Formula, Method, Magnitude of the dipole moment [D], Orbital energy of the HOMO [eV], Computed ε_LUMO − ε_HOMO [eV], ZPVE [kJ/mol], S⦵(298 K) [J/(mol K)], Harmonic frequency of the strongest IR band [cm^-1]
gaseous NbO(OEt)3, PBE0-D3(BJ), 0.53, -7.96, 7.59, 561.7, 548, 1149